PBEsol on HSE06 geometries gives a complex of a tin-on-gallium substitution and an iron-on-gallium substitution in hexagonal GaN (charge +1, spin 5/2, about Cs symmetry, nucleus: Ga with 4 N at 1.94 to 1.95 Å, 3.19 Å from the atom with the most spin, mean of 2 alike) (remark: the isotropic part lacks core polarization) a ⁶⁹Ga isotropic hyperfine coupling of 9.43 MHz and a b(⁶⁹Ga) (axial hf term, A∥ = a + 2b) of 1.22 MHz.
r2SCAN on HSE06 geometries gives Ca on Ga's site next to Cl on O's site in β-Ga2O3 (space group C2/m) (charge +2, spin 1, on the Ga site with 4 O at a mean 1.84 Å and the O site with 3 Ga at a mean 1.91 Å, about C1 symmetry, nucleus: Ga with 4 O at 1.81 to 1.89 Å, 1.89 Å from the atom with the most spin) (remark: the isotropic part lacks core polarization; in a test radical the isotropic part was over 25% off the all-electron value) a ⁶⁹Ga isotropic hyperfine coupling of -30.8 MHz and a b(⁶⁹Ga) (axial hf term, A∥ = a + 2b) of -0.72 MHz.
r2SCAN on HSE06 geometries predicts that a complex of an arsenic vacancy defect and a carbon-on-arsenic substitution in zinc-blende GaAs (space group #216) (charge -1, spin 1/2, about C1 symmetry, nucleus: Ga with 3 As at 2.50 to 2.61 Å and 1 Ga at 2.84 Å, 3.56 Å from the atom with the most spin) (remark: this charge is never the stable one; the isotropic part lacks core polarization; in a test radical the isotropic part was over 25% off the all-electron value) has a ⁶⁹Ga isotropic hyperfine coupling of 284 MHz and a b(⁶⁹Ga) (axial hf term, A∥ = a + 2b) of 10.2 MHz.
r2SCAN on HSE06 geometries gives N on O's site next to N on O's site in InGaZnO4 (space group P2/m) (Ga and Zn ordered in rows, charge -1, spin 1/2, on the O site with 2 Ga and 2 Zn at a mean 2.03 Å and the O site with 2 Ga and 2 Zn at a mean 2.03 Å, about C1 symmetry, nucleus: Ga with 4 O at 1.87 to 2.19 Å and 1 N at 1.91 Å, 1.91 Å from the atom with the most spin) (remark: the isotropic part lacks core polarization; in a test radical the isotropic part was over 25% off the all-electron value) a ⁶⁹Ga isotropic hyperfine coupling of -130 MHz and a b(⁶⁹Ga) (axial hf term, A∥ = a + 2b) of 1.81 MHz.